Computed values

- free-standing (001) slab of tetragonal (P42/nmc) HfO2 with 6 cation layers, indexing cell 3.6 Å × 3.6 Å × 5.2 Å, H2O uptake of 2 per 25 Å² per side: r2SCAN+rVV10 (remark: not checked against measurements; the film left that phase as it relaxed, and what it became depends on the search) per-face excess shear stress magnitude along the 5.04 Å cell vector 0.91 N/m